Computed values

| compound | symmetry | system | theory | result |
|---|---|---|---|---|
| ZrWC | P3m1 | under biaxial strain of -2.25% in the (11-20) plane | CHGNet 0.3.0 (machine-learned potential) | ΔE vs. the undeformed cell 11.09 meV per atom; mean in-plane stress (negative in compression) -5.694 GPa |
| zirconium tetraiodide | P-43m | +2% equibiaxial strain in (001), other strain components zero | mBJ | calculated bandgap energy 2.79 eV |